Simulation summary

Within r2SCAN+U, TlMnCl3 (space group P4/mbm) is found to have a crystallographic density Dx of 4.81 g/cm3 and an E_compound − E_competing phases of 11 meV per atom. As measured, TlMnCl3 (phase not stated) has a density of 4.856 g/cm³ (298 K, from lattice constants).

Within r2SCAN, RuUGe (space group #62) (treated as non-magnetic) is found to have a crystallographic density Dx of 12.78 g/cm3, an atomization energy per atom of 5.62 eV/atom and a density of states at the Fermi level of 1.411 per eV per atom.

PtScP (space group #194) was studied in r2SCAN, where its crystallographic density Dx equals 8.81 g/cm3, its E_compound − E_competing phases equals 34 meV per atom, its atomization energy per atom equals 5.69 eV/atom and its density of states at the Fermi level equals 0.43 per eV per atom.

Within r2SCAN+U, CrLaSbO6 (space group #5) is found to have a crystallographic density Dx of 5.65 g/cm3 and an E_compound − E_competing phases of 22 meV per atom.

Ra3AsBr3 (space group Pm-3m) was studied in r2SCAN+rVV10, where its crystallographic density Dx equals 5.30 g/cm3, its E_compound − E_competing phases equals 69 meV per atom and its atomization energy per atom equals 3.80 eV/atom.

Within PBE, Mn6Co7 (space group R-3m) is found to have a crystallographic density Dx of 7.90 g/cm3, an E_compound − E_competing phases of 83 meV per atom, an atomization energy per atom of 4.44 eV/atom and a density of states at the Fermi level of 1.02 per eV per atom.

Within r2SCAN, Sc2PtAl3 (space group P63/mmc) is found to have a crystallographic density Dx of 5.87 g/cm3, an E_compound − E_competing phases of -13 meV per atom, an atomization energy per atom of 4.98 eV/atom and a density of states at the Fermi level of 0.62 per eV per atom.

TiMnF5 (space group #15) was studied in r2SCAN+U, where its crystallographic density Dx equals 3.47 g/cm3.

Within r2SCAN, LaPt2Si2 (space group I4/mmm) is found to have a crystallographic density Dx of 10.59 g/cm3, an E_compound − E_competing phases of 102 meV per atom, an atomization energy per atom of 6.01 eV/atom and a density of states at the Fermi level of 0.56 per eV per atom.

RbInO2 (space group R-3m) was studied in r2SCAN, where its crystallographic density Dx equals 6.22 g/cm3, its E_compound − E_competing phases equals -53 meV per atom and its atomization energy per atom equals 3.94 eV/atom.

Within r2SCAN, FeMn3YB (space group #191) is found to have a crystallographic density Dx of 6.16 g/cm3, an atomization energy per atom of 4.20 eV/atom and a density of states at the Fermi level of 0.424 per eV per atom.

InNa3S3 (space group #15) was studied in r2SCAN+rVV10, where its crystallographic density Dx equals 2.70 g/cm3, its E_compound − E_competing phases equals 17 meV per atom and its atomization energy per atom equals 3.36 eV/atom.